DFT results

r2SCAN predicts that Cr2FeN3 (C2/m, monoclinic) has a volumetric mass density of 6.18 g/cc and an energy of cohesion of 4.89 eV/atom.